| crystal | case | method | mean Pd–OH bond distance [angstrom] | average Pd–OH₂ bond length [angstrom] | avg. no. of H-bonds donated to outer H₂O | mean number of HOH···solute hydrogen bonds from the outer waters |
|---|---|---|---|---|---|---|
| aqueous [Pd(OH)4(H2O)2] | octahedral, singlet | B3LYP-D4/C-PCM with 12 explicit outer waters | 1.979 | 2.084 | 7 | 6.7 |